Calculated properties

Q: What does r²SCAN give for Ba2CaAuO6 (Fm-3m)?
A: The mean net atomic charge of Ba from Bader analysis is 1.60 e, the mean net atomic charge of Ca from Bader analysis is 1.56 e, the mean net atomic charge of Au from Bader analysis is 1.80 e and the mean net atomic charge of O from Bader analysis is -1.09 e.

Q: What does r2SCAN+rVV10 give for CsLiPuTe3 (Cmcm)?
A: The mean net atomic charge of Cs from Bader analysis is 0.78 e, the mean net atomic charge of Li from Bader analysis is 0.87 e, the mean net atomic charge of Pu from Bader analysis is 1.63 e and the mean net atomic charge of Te from Bader analysis is -1.09 e.